{"formula": "gaseous GaHCl2", "case": "name: dichlorohydridogallium", "xc": "ωB97X-D3(BJ)", "harm. freq. (mode 1/6, ascending) [1/cm]": 137, "harm. freq. (mode 2/6, ascending) [1/cm]": 426, "harm. freq. (mode 3/6, ascending) [1/cm]": 455, "harm. freq. (mode 4/6, ascending) [1/cm]": 456, "harm. freq. (mode 5/6, ascending) [1/cm]": 618, "harm. freq. (mode 6/6, ascending) [1/cm]": 2102}